Computed values

Formula	Symmetry	System	experiment	Theory	Remark	Result
YPo	P63/mmc, no. 194	-	-	PBEsol+SOC	-	density of electronic states g(E) within roughly 0.2 eV on either side of the Fermi level 0.697 states/eV per atom
tetrataenite (FeNi)	-	shear strain of +6.75% between the [001] and [110] directions	unstrained Fe0.5Ni0.5 (alloy, Fm-3m): ordered moment = 2.6 μB (for Fe, neutron diffraction and magnetometry)	PBEsol	-	density of electronic states g(E) within roughly 0.2 eV on either side of the Fermi level 0.650 states/eV per atom; average Fermi velocity 4.443 10⁵ m/s; spin polarization near the Fermi level -31.11 %; maximum spin magnetic moment on a single atom 2.526 Bohr magnetons; strain energy E_s 21.74 meV/atom; shearing stress (τ) 9.677 GPa
AlNb2Ti	P42/mmc, no. 131	-	-	r2SCAN	-	density of electronic states g(E) within roughly 0.2 eV on either side of the Fermi level 1.269 states/eV per atom
Ta5Sb	Cmmm, no. 65	-	-	HISS+SOC	-	density of electronic states g(E) within roughly 0.2 eV on either side of the Fermi level 0.550 states/eV per atom
In2Sr6O	Fm-3m, no. 225	-	-	r2SCAN	-	density of electronic states g(E) within roughly 0.2 eV on either side of the Fermi level 1.125 states/eV per atom
Ca2Pd3As	R-3m	-	-	r2SCAN	-	density of electronic states g(E) within roughly 0.2 eV on either side of the Fermi level 0.420 states/eV per atom
PdAgAu4	C2/m, no. 12	-	-	PBEsol	-	density of electronic states g(E) within roughly 0.2 eV on either side of the Fermi level 0.325 states/eV per atom
WNb3C2N2	P3m1, no. 156	-	-	HSE06	-	density of electronic states g(E) within roughly 0.2 eV on either side of the Fermi level 0.161 states/eV per atom
Ga2Au3Sr	P6/mmm, no. 191	-	-	MS2	-	density of electronic states g(E) within roughly 0.2 eV on either side of the Fermi level 0.427 states/eV per atom
CaInPb	P63/mmc	at 2 GPa	-	r2SCAN+SOC	-	density of electronic states g(E) within roughly 0.2 eV on either side of the Fermi level 0.399 states/eV per atom
CrTa3Zr2	R-3m, no. 166	-	-	OFR2	-	density of electronic states g(E) within roughly 0.2 eV on either side of the Fermi level 1.495 states/eV per atom
CuUSb	P63/mmc, no. 194	-	-	LDA	doubtful: this method may have relaxed the cell to another structure than the given one	density of electronic states g(E) within roughly 0.2 eV on either side of the Fermi level 1.524 states/eV per atom
Pt3RuZr2Si4	P-4m2, no. 115	at 5 GPa	-	r2SCAN+rVV10	-	density of electronic states g(E) within roughly 0.2 eV on either side of the Fermi level 0.324 states/eV per atom
Sn2TiS6	P-31m, no. 162	at the lattice parameters of HfSn2S6	-	LDA	-	density of electronic states g(E) within roughly 0.2 eV on either side of the Fermi level 0.196 states/eV per atom
BaPdAuGa	R3m	on the lattice of BaPdCuGa	-	r2SCAN	-	density of electronic states g(E) within roughly 0.2 eV on either side of the Fermi level 0.523 states/eV per atom; average Fermi velocity 5.934 10⁵ m/s; shear modulus (VRH average) 24.49 GPa; E_VRH 66.28 GPa; elastic constant C11 124.4 GPa; elastic constant C12 65.06 GPa
Ga2LaSi2	P-3m1, no. 164	at the lattice parameters of LaAl2Si2	-	LDA	-	density of electronic states g(E) within roughly 0.2 eV on either side of the Fermi level 0.481 states/eV per atom
CaFe2C2	I4/mmm	at 2 GPa	-	r2SCAN-L	-	density of electronic states g(E) within roughly 0.2 eV on either side of the Fermi level 0.555 states/eV per atom
CoIrFe4Ge2	P-4m2, no. 115	-	-	PBEsol	-	density of electronic states g(E) within roughly 0.2 eV on either side of the Fermi level 0.484 states/eV per atom; spin polarization near the Fermi level 4.82 %; maximum spin magnetic moment on a single atom 2.735 Bohr magnetons
CuNiRh4	P3m1, no. 156	-2.4% [0001] uniaxial strain	-	r2SCAN	-	density of electronic states g(E) within roughly 0.2 eV on either side of the Fermi level 1.114 states/eV per atom; spin polarization near the Fermi level -11.70 %; maximum spin magnetic moment on a single atom 1.022 Bohr magnetons
NbZn2Al	P4/mmm	-	-	PBEsol	-	density of electronic states g(E) within roughly 0.2 eV on either side of the Fermi level 0.237 states/eV per atom; average Fermi velocity 6.597 10⁵ m/s; shear modulus (VRH average) 91.13 GPa; E_VRH 224.2 GPa; elastic constant C11 247.8 GPa; elastic constant C12 83.41 GPa
PbPd6Sb	P4/mmm, no. 123	-	-	PBEsol	-	density of electronic states g(E) within roughly 0.2 eV on either side of the Fermi level 0.463 states/eV per atom
GaCdTiMg	Pmmm, no. 47	at the lattice parameters of MgTiZnGa	-	rMS-RPBEl	-	density of electronic states g(E) within roughly 0.2 eV on either side of the Fermi level 0.444 states/eV per atom; average Fermi velocity 4.454 10⁵ m/s
Pb3GaIr4La2	P-4m2, no. 115	-	-	PBEsol	-	density of electronic states g(E) within roughly 0.2 eV on either side of the Fermi level 0.602 states/eV per atom
Mn4GeC2As	P-6m2, no. 187	-	-	PBEsol	-	density of electronic states g(E) within roughly 0.2 eV on either side of the Fermi level 0.611 states/eV per atom; spin polarization near the Fermi level -28.62 %; maximum spin magnetic moment on a single atom 1.784 Bohr magnetons; E_MAE (easy axis > 0) -0.016 meV/atom; volumetric magnetocrystalline anisotropy K_mc (positive for easy axis, negative for easy plane) -0.236 MJ/m³; orbital moment of the most magnetic element 0.004 Bohr magnetons